When BiICl2 (space group P2_1/m) is calculated with r²SCAN, averaged at 300 K, the avg. mh* is 2.97 m0. When vacancy-ordered double perovskite ZrTl2Cl6 (space group Fm-3m) is calculated with r²SCAN+rVV10, averaged at 300 K, the avg. mh* is 1.60 m0.